Calculated properties

The (101) surface of Ni4IrPd3 (space group P4/mmm) was studied in DFT-r2SCAN, where its surface energy σ equals 2.02 J/m2.

Within DFT-r2SCAN, the (11-20) surface of Lu3As5O12 (space group R3) (remark: may be polar) is found to have a surface energy σ of 0.80 J/m2.

Zn2InSbN4(230) surface (space group Pmn21, orthorhombic) was studied in r2SCAN+rVV10, where its surface energy σ equals 1.46 J/m2.

U3Rh4P4(001) surface (space group Immm, orthorhombic) was studied in DFT-r2SCAN, where its surface energy σ equals 1.37 J/m2.

Within DFT-r2SCAN, BaCuSi(10-13) surface (space group P63/mmc, hexagonal) (differently terminated) is found to have a surface energy σ of 0.80 J/m2.

LaPa3N4(310) surface (space group Cmmm, orthorhombic) was studied in DFT-r2SCAN, where its surface energy σ equals 1.60 J/m2.

Within r2SCAN+U+rVV10, the (100) surface of Cu3O4 (space group C2/m) is found to have a surface energy σ of 0.48 J/m2.

Within r2SCAN+rVV10, Rb12K12AgO6Cl11(130) surface (space group C2, monoclinic) (remark: perhaps lowered by a distortion) is found to have a surface energy σ of 0.25 J/m2.

Tl3AsSe3(11-23) surface (space group R3m, rhombohedral) was studied in r2SCAN+rVV10, where its surface energy σ equals 0.30 J/m2.

MnCo5Pt4(20-1) surface (space group C2, monoclinic) was studied in DFT-r2SCAN, where its surface energy σ equals 1.96 J/m2.

Ag2PbZnS4(114) surface (space group I-4, tetragonal) was studied in r2SCAN+rVV10, where its surface energy σ equals 0.53 J/m2.

Within DFT-r2SCAN, the (100) surface of NiGa2 (space group Immm) (no spin) is found to have a surface energy σ of 1.23 J/m2.

LaCo2Al9(10-10) surface (space group P6/mmm, hexagonal) (without spin polarization) was studied in DFT-PBEsol, where its surface energy σ equals 1.38 J/m2.

The (02-21) surface of Ba9Pd6O2 (space group R-3) was studied in DFT-PBEsol, where its surface energy σ equals 0.52 J/m2.

Within DFT-r2SCAN, the (111) surface of Sc2WAl3 (space group Cmcm) is found to have a surface energy σ of 1.84 J/m2.

Within DFT-r2SCAN, TiNiZn2(100) surface (space group Fm-3m, cubic) (without spin polarization) is found to have a surface energy σ of 1.56 J/m2.

Within DFT-r2SCAN, RbIn3Ta3WO12(10-17) surface (space group R-3m, rhombohedral) is found to have a surface energy σ of 0.78 J/m2.

Pt4Au3In(110) surface (space group P4/mmm, tetragonal) was studied in DFT-r2SCAN, where its surface energy σ equals 1.28 J/m2.

Sr3Sn2O7(100) surface (space group Cmcm, orthorhombic) was studied in DFT-r2SCAN, where its surface energy σ equals 0.83 J/m2.

clathrate-I Ba4Pt3Si20(211) surface was studied in DFT-r2SCAN, where its surface energy σ equals 0.99 J/m2.

Within r2SCAN+rVV10, CoGa3(111) surface (space group P42/mnm, tetragonal) (without spin polarization) is found to have a surface energy σ of 1.29 J/m2.

Within DFT-r2SCAN, fluorite-type PtAl2(110) surface is found to have a surface energy σ of 1.50 J/m2.

Hf23TiO24N16(001) surface (space group Pmm2, orthorhombic) was studied in DFT-r2SCAN, where its surface energy σ equals 1.32 J/m2.

When SiO2 (amorphous) is measured, the mean surface energy is 0.259 J/m² (296 K, surface enthalpy, dried precipitated silica gel, heat of solution calorimetry). Within DFT-r2SCAN, the (301) surface of moganite (SiO2) (space group C2/c, monoclinic) is found to have a surface energy σ of 1.93 J/m2.

Within DFT-r2SCAN, Th5Si4(20-21) surface (space group P6/mmm, hexagonal) is found to have a surface energy σ of 1.39 J/m2.

Within DFT-r2SCAN, Pt5Ga3(221) surface (space group Cmmm, orthorhombic) is found to have a surface energy σ of 1.23 J/m2.

The (100) surface of epsilon-FeSi (space group P213) (no spin) was studied in DFT-PBEsol, where its surface energy σ equals 2.73 J/m2.

Within r2SCAN+rVV10, Cs2HfO3(110) surface (space group Cmcm, orthorhombic) is found to have a surface energy σ of 0.46 J/m2.

Within DFT-r2SCAN, Ni3Zn(100) surface (space group Pm-3m, cubic) is found to have a surface energy σ of 2.15 J/m2.

BaPd2Sn(10-13) surface (space group P63/mmc, hexagonal) was studied in DFT-r2SCAN, where its surface energy σ equals 0.82 J/m2.

Within r2SCAN+U+rVV10, the (110) surface of CuV2O6 (space group Pbcn) is found to have a surface energy σ of 0.94 J/m2.

Tl3SbS3(10-11) surface (space group R3m, rhombohedral) was studied in r2SCAN+rVV10, where its surface energy σ equals 0.26 J/m2.